When an O atom (bonded to 1 In and 2 Ga; 3.77 Å from the defect) at interstitial H (charge -1; as H on metal; nearest metals In at 1.8 Å, In at 2.0 Å, Ga at 2.7 Å, Ga at 2.9 Å and Ga at 3.0 Å) in a-In-Ga-O (cation ratio In:Ga = 1:2) is calculated with r2SCAN meta-GGA (remark: such values missed their lab check; a learned potential made the glass; usually not the lowest form at this charge), the quadrupole coupling C_Q of ¹⁷O is 5.35 MHz and the field-gradient asymmetry η is 0.43. We ran HSE06 on r2SCAN geometries on an O atom (bonded to 4 Zn; 3.32 Å from the defect) at an O vacancy with one H 2.8 Å away (charge -1; as H on metal; the missing O was bonded to 3 Ga; the metals nearest to the vacant site are Ga at 1.5 Å, Ga at 1.6 Å, Ga at 2.5 Å, Zn at 3.3 Å and Zn at 3.7 Å) in amorphous Ga-Zn oxide (Ga:Zn = 1:2) (remark: such values missed their lab check; a learned potential made the glass; metals trap two of the electrons, and in HSE06 such forms are almost never as stable as charge +1) and found that its quadrupole coupling C_Q of ¹⁷O is -1.54 MHz. When an O atom (bonded to 2 Ga and 1 Zn; 2.95 Å from the defect) at an O vacancy with one H 2.1 Å away (charge -1; as H on metal; the missing O was bonded to 1 Ga and 2 Zn; the metals nearest to the vacant site are Ga at 1.4 Å, Zn at 1.7 Å, Zn at 1.7 Å, Zn at 2.9 Å and Ga at 3.2 Å) in a-Ga-Zn-O (cation ratio Ga:Zn = 1:5) is calculated with LAK on r2SCAN geometries (remark: such values missed their lab check; a learned potential made the glass; metals trap two of the electrons, and in HSE06 such forms are almost never as stable as charge +1; the sign means little, as η is near 1), the quadrupole coupling C_Q of ¹⁷O is 3.57 MHz. We ran HSE06 on r2SCAN geometries on an O atom (bonded to 2 In and 2 Zn; to 2 In and 1 Zn without the defect; 3.06 Å from the defect) at an O vacancy holding one H (charge +1; as H on metal; the missing O was bonded to 1 In, 1 Ga and 1 Zn; nearest metals Ga at 1.7 Å, In at 2.3 Å, Zn at 2.4 Å, In at 3.3 Å and Zn at 3.3 Å) in amorphous In-Ga-Zn-O (In:Ga:Zn = 2:1:2) (remark: such values missed their lab check; a learned potential made the glass) and found that its quadrupole coupling C_Q of ¹⁷O is -2.27 MHz.